{"compound": "monoclinic PrTa3O9", "space_group": "#11", "system": "(1 0 -2) slab", "method": "r²SCAN", "E_surf [J/m²]": 0.89}
{"compound": "Sc4S3", "space_group": "Cmmm", "system": "(010) surface", "method": "r2SCAN+rVV10", "E_surf [J/m²]": 0.95}
{"compound": "cubic MnPtBe2", "space_group": "#225", "system": "(1 0 0) slab", "method": "r²SCAN", "E_surf [J/m²]": 2.02}
{"compound": "triclinic Mn6Fe7", "space_group": "#2", "system": "(0 0 1) slab", "method": "r²SCAN", "E_surf [J/m²]": 2.12}
{"compound": "orthorhombic BaNiZn2", "space_group": "#63", "system": "(1 1 2) slab, no spin", "method": "r²SCAN", "E_surf [J/m²]": 0.74}
{"compound": "monoclinic Ti8Si", "space_group": "#12", "system": "(1 1 0) slab", "method": "PBEsol", "E_surf [J/m²]": 2.06}
{"compound": "Ca2FeSbO6", "space_group": "P21/c", "system": "(11-3) surface", "method": "r2SCAN+U", "E_surf [J/m²]": 1.39}
{"compound": "tetragonal BaMg4Si3", "space_group": "#123", "system": "(1 0 1) slab", "method": "r²SCAN", "E_surf [J/m²]": 0.81}